Calculated properties

Within r2SCAN meta-GGA, La3MnO in Pm-3m is found to have a formation energy of -1.2 eV atom⁻¹.

MgZn2BeTe4 in Pm was studied in HSEsol, where its formation energy equals -0.6 eV atom⁻¹.

IrTeI in P-3m1, No. 164 was studied in r2SCAN+rVV10, where its formation energy equals -0.2 eV atom⁻¹.

Pt6LiB in R-3, No. 148 was studied in r2SCAN meta-GGA, where its formation energy equals -0.3 eV atom⁻¹.

Within r2SCAN meta-GGA, Ir2NiW in Cmcm, No. 63 is found to have a formation energy of -0.2 eV atom⁻¹.

CrB3O6 in P63/mmc, No. 194 was studied in r2SCAN meta-GGA, where its formation energy equals -2.5 eV atom⁻¹.

Within r2SCAN meta-GGA, La2O5Se in Cmc21, No. 36 is found to have a formation energy of -2.8 eV atom⁻¹.

lanthanum tantalate in Cmcm, No. 63 was studied in r2SCAN meta-GGA, where its formation energy equals -3.5 eV atom⁻¹.

Within r2SCAN+rVV10, BaZnCl4 in Pnna is found to have a formation energy of -2.2 eV atom⁻¹.

Within HSE06+D3, alpha-NaFeO2-type potassium bismuth sulfide is found to have a formation energy of -0.9 eV atom⁻¹.

PtMgBa in P4/nmm, No. 129 was studied in DFT (PBE), where its formation energy equals -0.7 eV atom⁻¹.

zirconium nitride fluoride in P-3m1, No. 164 was studied in r2SCAN+rVV10, where its formation energy equals -2.7 eV atom⁻¹.